{"formula": "GaAlO3 (gallium aluminum oxide)", "sg": "P2_1, monoclinic", "case": "-0.75% [100] uniaxial strain", "xc": "PBE", "electron band mass [m₀]": 0.41}
{"formula": "MgCu2", "sg": "Fd-3m", "case": "at 10 GPa", "xc": "EAM (force field)", "lowest optical phonon frequency at Γ (imaginary shown as negative) [1/cm]": 102.3}
{"formula": "NaPdIn", "sg": "F-43m", "case": "at 1.5 GPa", "xc": "PBEsol", "density of states within about 0.2 eV of the Fermi energy [states/eV per atom]": 0.378, "average Fermi velocity [10⁵ m/s]": 8.504}
{"formula": "Ni3Hg2Ga", "sg": "P4/mmm", "case": "+1.5% uniaxial strain along [110]", "xc": "SCAN", "density of states within about 0.2 eV of the Fermi energy [states/eV per atom]": 0.558}
{"formula": "HfWO5 (hafnium tungsten oxide)", "sg": "Amm2, orthorhombic", "xc": "revPBE", "remark": "doubtful: it includes the strain energy of another functional's geometry", "heat of formation [eV per atom]": -2.4}
{"formula": "Na2H8AsPO10", "sg": "Pm, monoclinic", "xc": "r2SCAN", "shortest bond length from O to its first coordination sphere [angstrom]": 0.978, "largest O–ligand distance in the first coordination shell [angstrom]": 1.901}
{"formula": "MgCo2Sn2S2", "sg": "C2/m", "case": "-4.5% biaxial strain in the (001) plane", "xc": "PBE", "net spin moment [μB per atom]": 0.0}
{"formula": "CSi5", "sg": "I-4m2, tetragonal", "case": "[100], [001] shear strain component = +1.5%", "xc": "GFN1-xTB (tight binding)", "density of states within about 0.2 eV of the Fermi energy [states/eV per atom]": 0.048, "strain energy [meV atom⁻¹]": 0.911, "stress in shear [GPa]": 1.091}
{"formula": "Ag3As (silver arsenide)", "sg": "P6_3cm, hexagonal", "case": "+4.5% biaxial strain parallel to (0001)", "xc": "PBEsol", "strain component in the direction normal to (0001) [%]": -3.959}
{"formula": "Mo4AlC3 (molybdenum aluminum carbide)", "sg": "P6_3/mmc, hexagonal", "xc": "PET-OMAD-S (machine-learned potential)", "mean atomic volume [A^3/atom]": 12}
{"formula": "Ti-Cu compound TiCu", "sg": "P-6m2, hexagonal", "case": "under 4.5 GPa pressure", "xc": "r2SCAN", "volumetric change [%]": -3.544}
{"formula": "Ti3VSi8", "sg": "Cm", "xc": "PET-OMat-S (machine-learned potential)", "lowest optical phonon frequency at Γ (imaginary shown as negative) [1/cm]": 148.3}